At the r2SCAN meta-GGA level, the (110) surface of CaTiN2 (I-42d) shows a surface energy per unit area of 1.58 J m⁻².
According to r²SCAN+rVV10, Er5Ga3 (P63/mcm) (remark: 4f levels left out) has a calculated Eg of 0.00 eV.
According to DFT (PBEsol), the (0001) surface of KTlSc4Te8 (R3m) has a surface energy per unit area of 0.16 J m⁻².
According to PBEsol+U, brannerite-type MnV2O6 (C2/m) has an ε∞ of 6.54, a lowest zone-center optical phonon frequency of 126 cm^-1, a maximum phonon frequency ω_max at Γ (with NAC) of 922 cm^-1, an ω_min of the polar optical modes of 126 cm^-1 and a zero-frequency birefringence of 2.00.
At the r2SCAN meta-GGA level, the (102) surface of CaPr2YZn2 (P21/m) shows a surface energy per unit area of 0.97 J m⁻².
According to r2SCAN meta-GGA, Nb3MoC4 (Pm-3m) has a density ρ of 7.96 g/cc, an E_compound − E_competing phases of 92 meV/atom, an E_coh per atom of 7.35 eV atom⁻¹ and a density of states at the Fermi level of 0.42 per eV per atom.
According to r2SCAN meta-GGA, MgOsB2 (Pnma) has a total magnetic moment per atom of 0.00 μB per atom.
At the HSE06 hybrid DFT level, K3NaMg2Si2O8 (C2) shows a calculated minimum direct band gap of 5.51 eV.